Computed values

With DFT-r2SCAN, we obtain for a Sb-for-Hf substitution in ordered Hf0.5Zr0.5O2 (Pc) (net spin moment: 0 μB for charge +1, 1 μB for charge 0) (remark: one charge is never the lowest (negative U); from an extrapolated curve; such barriers missed their lab check, and real ones can be far lower) a height of the crossing point above the initial-state minimum in the configuration coordinate diagram, electron capture at q = +1 of 0.04 eV.

With DFT-HSE06, we obtain for a pair made of H in an interstitial position and a N-for-O substitution in ferroelectric orthorhombic HfO2 (charge +1, spin 1/2, on the O site with 3 Hf at a mean 2.10 Å, about C1 symmetry, nucleus: O with 3 Hf at 2.08 to 2.18 Å, 1 H at 2.31 Å and 1 N at 2.37 Å, 2.37 Å from the atom with the most spin) (remark: this charge is never the stable one; the electron may be partly the host's own) a principal component of A(¹⁷O) with the smallest absolute value of -10.2 MHz, a principal component of A(¹⁷O) with the second-largest magnitude of -11.0 MHz, a largest-magnitude principal value of the ¹⁷O hyperfine tensor of -119 MHz and a core correction A_1c to the ¹⁷O Fermi-contact hyperfine coupling of 30.8 MHz.

With RPBE on rescaled r²SCAN geometries, we obtain for cleavage along the (10-10) plane of TaN (P-62m) (ε-phase structure, with a stepped cut in a cell of 2.91 × 10.40 Å) (remark: not checked against measurements; may be of another magnetic state; may depend on the slab's thickness) a Griffith work of fracture after relaxation (both fracture surfaces together, lowest-energy structure identified by r2SCAN) of 5.16 J m-2.

With HSE06-D3(BJ)//r²SCAN+rVV10, we obtain for the ligand transfer O* + CCl4 → O-CCl3* + Cl*, which hands Cl to a top Ti atom (originally bonded to 5 O) on unmodified anatase TiO2(101) (1.55 nm² slab cell) (remark: not checked against measurements) an adsorption energy of the reactant in the initial state, negative when bound of -0.67 eV and a ΔE_rxn (separated reactants → product) of -1.71 eV.